Calculated properties

compound	case	functional	remark	d(Si–H) of the new bond in the product [Å]
amorphous Si3N4 with 4.3 × 10¹⁴ F/cm² and 4.3 × 10¹⁴ NH/cm²	etch step (*N)3SiF + H(g) → (*N)2SiHF + *N• (H• breaking the Si-N back bond, from the Si side), Si site with starting neighbours F 1.58 Å, N 1.73 Å, N 1.77 Å, N 1.80 Å, the 1.80 Å bond being cleaved, cell area 1.16 nm²	r2SCAN+rVV10	its edge-sharing tetrahedra may be unusually reactive; one patch of a glass that a learned potential made; one site of one small amorphous model; the surface is metastable, as it has a lower form	1.46